First-principles data

r2SCAN meta-GGA predicts that the (100) surface of MgMnGe [P4/nmm] (7.7 Å film) has an average DOS within approximately ±0.2 eV of the Fermi level of 0.606 states/eV per atom, a spin polarization near EF of -24.33 % and a largest on-site spin moment of 3.521 μ_B.

HISS predicts that Se_{I} (site 1 of 2) in NbBr2I2 [Immm] (1 in every 16 substituted) has a computed largest spacing between adjacent energy levels near the Fermi level of 1.798 eV, a computed HOMO-LUMO energy gap ΔEHL of 1.798 eV, a net spin magnetisation per cell of 1 μ_B and a largest on-site spin moment of 0.410 μ_B.

SOGGA gives Re_{Ru} in Ba3Ru2ZnO9 (barium ruthenium zinc oxide) [P-3m1] (1 in every 4 substituted) an average DOS within approximately ±0.4 eV of the Fermi level of 0.466 states/eV per atom.

BLYP predicts that C substituting for N (site 1 of 8) in ZrTiN2 [P4mm] (6.25% C) has an average DOS within approximately ±0.4 eV of the Fermi level of 0.411 states/eV per atom.

WC predicts that V_{P}[0] in In6P2As3Sb [P2/m] (24-atom simulation cell) has an average DOS within approximately ±0.4 eV of the Fermi level of 0.369 states/eV per atom.

WC predicts that intermetallic Sr2NiZn3Ga4 [C222] has an average DOS within approximately ±0.4 eV of the Fermi level of 0.470 states/eV per atom.

optB88-vdW predicts that Re_{Mn} in intermetallic Mn2Fe2Co [I4/mmm] (1 in every 10 substituted) (remark: doubtful: it includes the strain energy of another functional's geometry) has an energy of substitution of -0.06 eV.

HSE06 hybrid DFT predicts that intermetallic ZrRuAl [P-62m] has an average DOS within approximately ±0.2 eV of the Fermi level of 0.582 states/eV per atom.

r2SCAN meta-GGA predicts that Sc5HfN6 (scandium hafnium nitride) [C2/m] has a shortest nearest-neighbor distance of 2.222 Å.

DFT (PBEsol) predicts that intermetallic SrCaIr4In4 [Cmmm] has a volume per atom of 21.6 Å³/atom.

BLYP predicts that V_{In}[0] (site 1 of 4) in In4Ga3AlP8 (indium gallium aluminum phosphide) [Pm] (relative to the pure elements, supercell of 32 atoms) (remark: doubtful: it includes the strain energy of another functional's geometry) has a formation energy of 2.91 eV.

AK13 gives Sn4MgZnO6 (tin magnesium zinc oxide) [Pm] an energy at which optical absorption first reaches 10 per micrometre of 2.570 eV, a reflectance at 589 nm of 18.27 %, an optical constant n at 589 nm of 2.493, a k at 589 nm of 0.012, an optical constant n at 193 nm of 1.706 and a k at 193 nm of 0.888.

r2SCAN meta-GGA predicts that Pt_{Co} in intermetallic Ru2IrCo [P-6m2] (12.5% Pt doping) has an average DOS within approximately ±0.4 eV of the Fermi level of 0.964 states/eV per atom and a spin polarization near EF of 2.43 %.

WC gives InFeTa2O8 (indium iron tantalum oxide) [Cm] (remark: doubtful: it includes the strain energy of another functional's geometry) an E_form of -2.24 eV per atom.

TM gives intermetallic Au2Zn2In [I4/mmm] an average DOS within approximately ±0.4 eV of the Fermi level of 0.329 states/eV per atom.

mTASK predicts that intermetallic SrPd4In6 [I-42m] has an average DOS within approximately ±0.4 eV of the Fermi level of 0.381 states/eV per atom.